At the BEEF-vdW level, Ni<sub>5</sub>PdIn<sub>9</sub> (space group P31m) shows a density of states within about 0.4 eV of the Fermi level of 0.336 states/eV per atom.

According to PET-OMat-S (machine-learned potential), GdNb<sub>2</sub>Al<sub>4</sub> (space group I4/mmm) has a lowest optical phonon at the zone centre (negative if imaginary) of 110.9 cm⁻¹.

At the HSE06 level, MgCd5Te6 (space group C222) shows a calculated smallest direct gap of 1.777 eV and a hole mass (harmonic mean over directions) of 0.258 m_e.

According to BEEF-vdW, Ru<sub>2</sub>Co<sub>5</sub>Ni<sub>3</sub> (space group P3m1) has a calculated band gap of 0.0 eV.